DFT results

We ran r²SCAN on Ag2SiAs2 (space group No. 122) and found that its electron effective mass is 0.23 m0.
We ran r2SCAN+rVV10 on Hg2NpO4 (space group No. 2) and found that its electron effective mass is 4.70 m0.
When AuAl5S8 (space group No. 216) is calculated with r²SCAN, the electron effective mass is 0.28 m0.
We ran r2SCAN+rVV10 on C9H15NO7 (space group P21) and found that its electron effective mass is 3.00 m0.